Calculated properties

crystal; symmetry; case; theory; remark; E_surf [J/m²]
BaZn2Sn2; P4/nmm; (100) surface, 7.1 Å film; PET-OMat-S (machine-learned potential); -; 0.50
CCoMnTe; Pmn21; (1 0 0) surface plane, 4.4 Å film; DFT (PBEsol); -; 1.50
face-centered cubic lanthanum; -; (0 0 1) surface plane, 10.3 Å film; PET-OMAD-S (machine-learned potential); -; 0.57
ordered Sn0.5Ge0.5O2; I41md; (1 1 0) surface plane, 6.9 Å film; MACE-MPA-0+D3(BJ) (machine-learned potential); -; 1.25
AgCuIn4; I422; (1 0 0) surface plane, 13.5 Å film; DFT (PBEsol); -; 0.70
MoSi6W2; Immm; (0 0 1) surface plane, 4.8 Å film; SevenNet-0 (machine-learned potential); -; 1.94
WC-type VN; P-6m2; (11-20) surface, 9.5 Å film; DFT (PBEsol); -; 3.66
scandium aluminate (ScAlO3); C2/m; (0 0 1) surface plane, 17.3 Å film; rigid-ion Morse (force field); -; 2.27
Co2Fe3Ni; Cmmm; (0 1 0) surface plane, 5.8 Å film; DFT (PBE); -; 2.32
D019 Mg0.25Cd0.75; -; (0001) surface plane, 12.6 Å film; r2SCAN meta-GGA; doubtful: it includes the strain energy of another functional's geometry; 0.49
AlGaO3; R-3; (11-20) surface plane, 7.3 Å film; DFT (PBEsol); -; 1.77
Ru2VY; P4/mmm; (1 1 0) surface plane, 4.4 Å film; DFT (PBE); doubtful: it includes the strain energy of another functional's geometry; 1.47